Computed values

Crystal & Space group & Method & Result \\
\hline
Pd$_{2}$Ag$_{2}$Bi & C2/m & r2SCAN meta-GGA & plasma frequency 5.55 eV; Fermi velocity v$_{F}$ (rms) 7.76 ×10⁵ m/s; figure of merit ρ$_{0λ}$ 13.1 ×10⁻¹⁶ Ω m²; lowest free-carrier plasma energy 4.35 eV; ħω_p (max) 6.66 eV; best-axis ρλ 9.57 ×10⁻¹⁶ Ω m² \\
Y3Ga8Al3 & Immm & r2SCAN meta-GGA & plasma frequency 4.22 eV; Fermi velocity v$_{F}$ (rms) 7.24 ×10⁵ m/s; figure of merit ρ$_{0λ}$ 21.5 ×10⁻¹⁶ Ω m²; lowest free-carrier plasma energy 3.53 eV; ħω_p (max) 4.79 eV; best-axis ρλ 17.4 ×10⁻¹⁶ Ω m² \\
Hf$_{2}$TaGe$_{6}$ & C222 & r2SCAN meta-GGA & plasma frequency 4.66 eV; Fermi velocity v$_{F}$ (rms) 7.37 ×10⁵ m/s; figure of merit ρ$_{0λ}$ 17.6 ×10⁻¹⁶ Ω m²; lowest free-carrier plasma energy 4.40 eV; ħω_p (max) 4.80 eV; best-axis ρλ 16.2 ×10⁻¹⁶ Ω m² \\
YCoAl$_{11}$ & C2/m & r2SCAN meta-GGA & plasma frequency 5.38 eV; Fermi velocity v$_{F}$ (rms) 6.57 ×10⁵ m/s; figure of merit ρ$_{0λ}$ 12.2 ×10⁻¹⁶ Ω m²; lowest free-carrier plasma energy 4.27 eV; ħω_p (max) 6.46 eV; best-axis ρλ 8.80 ×10⁻¹⁶ Ω m² \\
Ti$_{2}$MoPt & Fm$\bar{3}$m & r2SCAN meta-GGA & plasma frequency 3.30 eV; Fermi velocity v$_{F}$ (rms) 4.46 ×10⁵ m/s; figure of merit ρ$_{0λ}$ 22.0 ×10⁻¹⁶ Ω m² \\
Li$_{2}$IrO$_{4}$ & C2/m & r2SCAN meta-GGA & plasma frequency 0.62 eV; Fermi velocity v$_{F}$ (rms) 1.15 ×10⁵ m/s; figure of merit ρ$_{0λ}$ 164 ×10⁻¹⁶ Ω m²; lowest free-carrier plasma energy 0.16 eV; ħω_p (max) 0.94 eV; best-axis ρλ 77.1 ×10⁻¹⁶ Ω m² \\
CaLa$_{4}$Te$_{5}$ & I4/mmm & r²SCAN+rVV10 & plasma frequency 3.91 eV; Fermi velocity v$_{F}$ (rms) 5.80 ×10⁵ m/s; figure of merit ρ$_{0λ}$ 19.5 ×10⁻¹⁶ Ω m²; lowest free-carrier plasma energy 2.79 eV; ħω_p (max) 4.37 eV; best-axis ρλ 16.0 ×10⁻¹⁶ Ω m² \\
Y2ScIn & Imm2 & r2SCAN meta-GGA & plasma frequency 2.97 eV; Fermi velocity v$_{F}$ (rms) 3.13 ×10⁵ m/s; figure of merit ρ$_{0λ}$ 18.6 ×10⁻¹⁶ Ω m²; lowest free-carrier plasma energy 2.52 eV; ħω_p (max) 3.39 eV; best-axis ρλ 15.7 ×10⁻¹⁶ Ω m² \\
Y2Zn7Al & P-4m2 & r2SCAN meta-GGA & plasma frequency 5.76 eV; Fermi velocity v$_{F}$ (rms) 7.27 ×10⁵ m/s; figure of merit ρ$_{0λ}$ 11.4 ×10⁻¹⁶ Ω m²; lowest free-carrier plasma energy 5.15 eV; ħω_p (max) 6.04 eV; best-axis ρλ 10.3 ×10⁻¹⁶ Ω m² \\
Pt2CuSn & Pmmn & r2SCAN meta-GGA & plasma frequency 7.00 eV; Fermi velocity v$_{F}$ (rms) 9.98 ×10⁵ m/s; figure of merit ρ$_{0λ}$ 10.2 ×10⁻¹⁶ Ω m²; lowest free-carrier plasma energy 5.46 eV; ħω_p (max) 8.01 eV; best-axis ρλ 7.62 ×10⁻¹⁶ Ω m² \\
Ti$_{3}$AlO & Cmcm & r2SCAN meta-GGA & plasma frequency 3.04 eV; Fermi velocity v$_{F}$ (rms) 2.96 ×10⁵ m/s; figure of merit ρ$_{0λ}$ 17.2 ×10⁻¹⁶ Ω m²; lowest free-carrier plasma energy 2.06 eV; ħω_p (max) 4.08 eV; best-axis ρλ 10.1 ×10⁻¹⁶ Ω m² \\
AuSb$_{4}$Te$_{7}$ & P$\bar{3}$m1 & r²SCAN+rVV10 & plasma frequency 1.89 eV; Fermi velocity v$_{F}$ (rms) 3.88 ×10⁵ m/s; figure of merit ρ$_{0λ}$ 58.4 ×10⁻¹⁶ Ω m²; lowest free-carrier plasma energy 1.08 eV; ħω_p (max) 2.19 eV; best-axis ρλ 45.2 ×10⁻¹⁶ Ω m² \\
MnRu$_{5}$Ga$_{4}$ & P4/mmm & r2SCAN meta-GGA & plasma frequency 5.05 eV; Fermi velocity v$_{F}$ (rms) 4.50 ×10⁵ m/s; figure of merit ρ$_{0λ}$ 11.1 ×10⁻¹⁶ Ω m²; lowest free-carrier plasma energy 2.07 eV; ħω_p (max) 6.01 eV; best-axis ρλ 7.98 ×10⁻¹⁶ Ω m² \\
HfZr$_{3}$Si$_{4}$ & Pm & r2SCAN meta-GGA & plasma frequency 2.81 eV; Fermi velocity v$_{F}$ (rms) 4.98 ×10⁵ m/s; figure of merit ρ$_{0λ}$ 32.2 ×10⁻¹⁶ Ω m²; lowest free-carrier plasma energy 2.79 eV; ħω_p (max) 2.82 eV; best-axis ρλ 30.8 ×10⁻¹⁶ Ω m² \\
La$_{2}$NiIrB$_{2}$N$_{2}$ & P$\bar{4}$m2 & r2SCAN meta-GGA & plasma frequency 4.14 eV; Fermi velocity v$_{F}$ (rms) 5.79 ×10⁵ m/s; figure of merit ρ$_{0λ}$ 17.6 ×10⁻¹⁶ Ω m²; lowest free-carrier plasma energy 3.82 eV; ħω_p (max) 4.71 eV; best-axis ρλ 14.7 ×10⁻¹⁶ Ω m² \\
SrZrSb & P4/nmm & r²SCAN+rVV10 & plasma frequency 2.11 eV; Fermi velocity v$_{F}$ (rms) 3.82 ×10⁵ m/s; figure of merit ρ$_{0λ}$ 45.6 ×10⁻¹⁶ Ω m²; lowest free-carrier plasma energy 0.55 eV; ħω_p (max) 2.56 eV; best-axis ρλ 31.2 ×10⁻¹⁶ Ω m² \\
SnSb (tin antimonide) & I4mm & r²SCAN+rVV10 & plasma frequency 7.07 eV; Fermi velocity v$_{F}$ (rms) 13.6 ×10⁵ m/s; figure of merit ρ$_{0λ}$ 14.2 ×10⁻¹⁶ Ω m²; lowest free-carrier plasma energy 2.80 eV; ħω_p (max) 8.43 eV; best-axis ρλ 10.2 ×10⁻¹⁶ Ω m² \\
Rb$_{3}$PaPu$_{2}$Se$_{6}$ & C2/m & r²SCAN+rVV10 & plasma frequency 0.41 eV; Fermi velocity v$_{F}$ (rms) 0.45 ×10⁵ m/s; figure of merit ρ$_{0λ}$ 149 ×10⁻¹⁶ Ω m²; lowest free-carrier plasma energy 0.12 eV; ħω_p (max) 0.57 eV; best-axis ρλ 84.8 ×10⁻¹⁶ Ω m² \\
Fe$_{3}$Co$_{2}$Pt$_{3}$ & Immm & r2SCAN meta-GGA & plasma frequency 5.24 eV; Fermi velocity v$_{F}$ (rms) 4.66 ×10⁵ m/s; figure of merit ρ$_{0λ}$ 11.3 ×10⁻¹⁶ Ω m²; lowest free-carrier plasma energy 4.90 eV; ħω_p (max) 5.56 eV; best-axis ρλ 9.68 ×10⁻¹⁶ Ω m² \\
Ba$_{2}$Pd$_{5}$Sb & I4mm & r2SCAN meta-GGA & plasma frequency 2.50 eV; Fermi velocity v$_{F}$ (rms) 3.54 ×10⁵ m/s; figure of merit ρ$_{0λ}$ 30.5 ×10⁻¹⁶ Ω m²; lowest free-carrier plasma energy 1.42 eV; ħω_p (max) 2.89 eV; best-axis ρλ 24.0 ×10⁻¹⁶ Ω m² \\
ScPdGa & P6$_{3}$/mmc & r2SCAN meta-GGA & plasma frequency 5.06 eV; Fermi velocity v$_{F}$ (rms) 6.43 ×10⁵ m/s; figure of merit ρ$_{0λ}$ 12.7 ×10⁻¹⁶ Ω m²; lowest free-carrier plasma energy 4.51 eV; ħω_p (max) 6.02 eV; best-axis ρλ 9.10 ×10⁻¹⁶ Ω m² \\
PrNi$_{2}$Sb$_{2}$ & I4/mmm & r2SCAN meta-GGA & plasma frequency 4.33 eV; Fermi velocity v$_{F}$ (rms) 6.43 ×10⁵ m/s; figure of merit ρ$_{0λ}$ 17.4 ×10⁻¹⁶ Ω m²; lowest free-carrier plasma energy 4.21 eV; ħω_p (max) 4.56 eV; best-axis ρλ 15.7 ×10⁻¹⁶ Ω m² \\
VOs & Pm$\bar{3}$m & r2SCAN meta-GGA & plasma frequency 6.71 eV; Fermi velocity v$_{F}$ (rms) 5.57 ×10⁵ m/s; figure of merit ρ$_{0λ}$ 6.37 ×10⁻¹⁶ Ω m²; transport spin polarisation 62 % \\
Ti$_{5}$Ga$_{2}$Sn & I4/mcm & r2SCAN meta-GGA & plasma frequency 2.40 eV; Fermi velocity v$_{F}$ (rms) 2.36 ×10⁵ m/s; figure of merit ρ$_{0λ}$ 21.6 ×10⁻¹⁶ Ω m²; lowest free-carrier plasma energy 2.33 eV; ħω_p (max) 2.44 eV; best-axis ρλ 20.5 ×10⁻¹⁶ Ω m² \\